Calculated properties

Within DFT (r2SCAN), In6GaAlAs8 (space group R3m) (on the lattice of In6GaAlP8) is found to have a mean nearest-neighbor separation of 2.485 angstrom and an average distance from the As site to its 4 nearest neighbors of 2.513 angstrom.
Ta<sub>3</sub>ZrW<sub>2</sub> (space group P4/mmm, no. 123) (ε = +3% along [001], all other strain components zero) was studied in DFT (r2SCAN), where its mean nearest-neighbor separation equals 2.830 angstrom, its min. Ta–1NN distance equals 2.764 angstrom and its longest center-to-vertex distance in the Ta coordination polyhedron equals 3.256 angstrom.